bare (0001)-oriented ruthenium surface, surface Ru atom (bonded to 9 Ru, and to S of the adsorbate; 0.2 Å above the adsorbate-free surface's top heavy atom) beside reacted SF6 (split into F3S (on Ru) and 3 × F (on Ru)), at a coverage of 0.99/nm² by RPBE ΔSCF on r2SCAN+rVV10 geometries (remark: its lab check passed, but had no case like this; other products may be lower) -> Ru 3d5/2 BE (vs. E$_F$, one-point calibration to experiment) 280.00 eV, Ru 3d5/2 binding energy shift relative to the substrate peak 0.01 eV